DFT results

When In1 Ir1 Ni1 Zr1 (No. 216) is calculated with HSE06, the computed Eg^dir is 1.03 eV.
When Al2 Ca1 Se4 (No. 125) is calculated with r2SCAN+rVV10, the density-of-states mass of conduction electrons is 0.46 m_0, the conduction-band effective DOS at 300 K is 7.8e+18 cm^-3, the E_CB2 − E_CB1 is 0.88 eV, the effective mass of a hole (m*h) is 0.74 m_0, the mdh* is 2.2 m_0 and the valence band effective density of states Nv at 300 K is 8.4e+19 cm^-3.